{"compound": "amorphous InGaZnO4 with a low mass density of 5.24 g cm⁻³", "system": "O atom (neighbours In at 2.05 Å (which has 5 O), Zn at 2.06 Å (4 O), Zn at 2.06 Å (4 O), Zn at 2.09 Å (4 O)), pristine, quenched model 4, 1 eV broadening, energies calibrated against the measured ZnO peak", "method": "r2SCAN with half a core hole", "remark": "such values missed their lab check; a learned potential made the glass", "E_onset (O K-edge, σ = 0.25 Mb) [eV]": 531.17, "O K-edge XAS centroid (528–548 eV) [eV]": 538.41, "energy of the 1st of 2 peaks in the oxygen K-edge X-ray absorption spectrum [eV]": 536.8, "photon energy of O K-edge absorption peak 2 of 2 [eV]": 547.0}
{"compound": "amorphous oxide with a metal composition of In:Ga:Zn = 4:1:1", "system": "O atom (neighbours In at 2.02 Å (which has 5 O), In at 2.06 Å (6 O), In at 2.20 Å (6 O)), pristine, quenched model 1, 1 eV broadening, energies calibrated against the measured ZnO peak", "method": "r2SCAN with half a core hole", "remark": "such values missed their lab check; a learned potential made the glass", "E_onset (O K-edge, σ = 0.25 Mb) [eV]": 530.85, "O K-edge XAS centroid (528–548 eV) [eV]": 538.46, "energy of the 1st of 2 peaks in the oxygen K-edge X-ray absorption spectrum [eV]": 533.0, "photon energy of O K-edge absorption peak 2 of 2 [eV]": 540.1}